Calculated properties

When the band of the N-C stretch of CH3 bonded to N (one mode per cell) at the reacting site after the step O-HfCl3* + MeNH2 → O-HfCl2(NHMe)* + HCl (earlier: HfCl4 binds at O-H and loses Cl as HCl) on α-cristobalite SiO2(101) surface with 4.9 single silanol groups per nm² (1.6 nm² cell) is calculated with GGA-PBEsol (remark: not checked against measurements; another conformer than in r2SCAN+rVV10; the product may have lower forms; rough, from few k-points), the in-plane IR intensity per cell (x + y) is 32 km/mol.
We ran GGA-PBEsol on the band of the rock of CH3 bonded to Ge (mixed with the scissor of GeH2 bonded to C and Si; the higher in wavenumber of 2 such; one mode per cell) at the reacting site after the step GeH3CH3(g) → GeH2CH3* + H* (at the two atoms of one dimer (bare Si and bare Si)) on clean Si(001)-2×1 (2.4 nm² cell) (remark: not checked against measurements; the product may have lower forms; rough, from few k-points) and found that its in-plane IR intensity per cell (x + y) is 43 km/mol.